{"formula": "Co2Ag3Ru", "sg": "P2/m", "xc": "PET-OMat-S (machine-learned potential)", "G_Hill [GPa]": 33.58, "Hill Young's modulus EH [GPa]": 91.99, "νH": 0.370, "polycrystalline longitudinal elastic wave velocity vl [km s⁻¹]": 4.039, "transverse wave speed cT in a polycrystalline solid [km s⁻¹]": 1.837, "θD^el [K]": 249.5}